DFT results

Sn2CrTe2F2 in P-4m2 | DFT-PBEsol (remark: not the ground state) | formation energy from the elements -0.84 eV/atom
AlIrF6 in R-3, no. 148 | DFT-r2SCAN | formation energy from the elements -2.67 eV/atom
ZnAu5 in P-62m, no. 189 | AM05 | formation energy from the elements -0.09 eV/atom
Ga2ZnCuY4 in R-3m, no. 166 | DFT-PBEsol | formation energy from the elements -0.48 eV/atom
Zr3VMoC5 in Cm | PET-OMat-S (machine-learned potential) | formation energy from the elements -0.56 eV/atom
Co2Ca2O5 in P4/mmm, no. 123 | DFT-PBEsol (remark: not the ground state; doubtful) | formation energy from the elements -1.86 eV/atom
GaSc2YN4 in P1, no. 1, ordered P1 structure with 54% unlike-atom pairs | TM (remark: doubtful: it includes the strain energy of another functional's geometry) | formation energy from the elements -1.41 eV/atom
MnScCsCl6 in P312, no. 149 | PET-OMat-S (machine-learned potential) | formation energy from the elements -1.99 eV/atom
B4BiAsSb2 in Amm2, no. 38 | RPA@r2SCAN | formation energy from the elements 0.32 eV/atom
V5Ru3 in P4/mmm | r2SCAN-L | formation energy from the elements -0.30 eV/atom
SnPb4Se2Te3 in Imm2, no. 44 | DFT-HSE06 | formation energy from the elements -0.47 eV/atom
Zn2Ni4Ti3Hf3 in I4/mmm, no. 139, ordered I4/mmm structure with 78% unlike-atom pairs | DFT-r2SCAN | formation energy from the elements -0.29 eV/atom
MnFe3PdNi3 in Imm2 | SevenNet-l3i5 (machine-learned potential) | formation energy from the elements -0.05 eV/atom
scandium digermanide in Cmcm, no. 63 | DFT-PBEsol | formation energy from the elements -0.66 eV/atom
Ir2Cr in Cmcm, no. 63 | DFT-PBEsol | formation energy from the elements -0.22 eV/atom
double perovskite NbCoSr2O6 in Fm-3m, no. 225 | DFT-HSE06 | formation energy from the elements -2.67 eV/atom
Li2MgGeS4 in I-42m, no. 121 | DFT-HSE06 | formation energy from the elements -1.14 eV/atom
Al2AgAsSe2 in I-4m2, no. 119 | MS0 | formation energy from the elements -0.64 eV/atom
V5Nb in P-3m1, no. 164 | DFT-HSE06 (remark: doubtful: it includes the strain energy of another functional's geometry) | formation energy from the elements 0.04 eV/atom
Ti3Nb2VGeSi2 in Amm2 | DFT-r2SCAN | formation energy from the elements -0.60 eV/atom
AlIr6Co in P4/mmm, no. 123 | DFT-PBEsol | formation energy from the elements -0.20 eV/atom
Ti2HfTe6 in P-31m, no. 162, ordered P-31m structure with 33% unlike-atom pairs | BEEF-vdW | formation energy from the elements -0.71 eV/atom
GaInTe2 in P3m1, no. 156 | MACE-MPA-0+D3(BJ) (machine-learned potential) | formation energy from the elements -0.30 eV/atom
C6H12N2S4Sn in C2/c, no. 15 | DFT-HSE06 (remark: doubtful: it includes the strain energy of another functional's geometry) | formation energy from the elements -0.13 eV/atom